ScPtAgIn (F-43m) by HSE (remark: without LO-TO splitting) → highest zone-center phonon frequency 213 cm-1
Sr₂Ag₃In (No. 8), under 2 GPa by r²SCAN (remark: without LO-TO splitting) → highest zone-center phonon frequency 150 cm-1